rutile SnO2 (P42/mnm), Ca on Sn's site by HSE06 -> charge-state transition level (+/0) referenced to the VBM 0.29 eV, charge-state transition level (+/0) under the CBM 2.55 eV, charge-state transition level (0/-) referenced to the VBM 0.88 eV, charge-state transition level (0/-) under the CBM 1.96 eV, charge-state transition level (-/2-) referenced to the VBM 1.15 eV, charge-state transition level (-/2-) under the CBM 1.69 eV
PbZrO3 (Pbam), Bi on Pb's site, site 4h at 0.19 0.12 0.5 by r2SCAN with HSE06 band edges -> charge-state transition level (+/0) referenced to the VBM 3.25 eV, charge-state transition level (+/0) under the CBM 0.61 eV, charge-state transition level (0/-) referenced to the VBM 3.28 eV, charge-state transition level (0/-) under the CBM 0.58 eV, charge-state transition level (-/3-) referenced to the VBM 3.34 eV, charge-state transition level (-/3-) under the CBM 0.52 eV